DFT results

Tl3Bi2TiTe6 [C2/m] by r2SCAN+rVV10 => on-site magnetic moment m_Ti 0.96 Bohr magnetons
BaLaZn10 [Pmmm] by DFT-r2SCAN => Ba 5p orbital occupancy per atom 6.0, Ba 5p-band center vs. EF (occupied states) -13.51 eV, La 5d orbital occupancy per atom 3.2, La 5d-band center vs. EF (occupied states) -2.13 eV, La 4f orbital occupancy per atom 0.2, La 4f-band center vs. EF (occupied states) -1.47 eV
U2Ta6O19 [Cmcm] by DFT-HSE06 => max abs(m) in U atomic spheres 1.68 Bohr magnetons
BaAg2F4 [I4_1/a] by DFT-r2SCAN => principal component of the electric field gradient at the silver site 17.6 ×10²¹ V/m², (Vxx − Vyy)/Vzz at the Ag site 0.48, principal component of the electric field gradient at the barium site -4.98 ×10²¹ V/m², (Vxx − Vyy)/Vzz at the Ba site 0.00, Ba NQCC (absolute value) 28.4 MHz, position of the highest-frequency peak in the barium NQR spectrum 14.2 MHz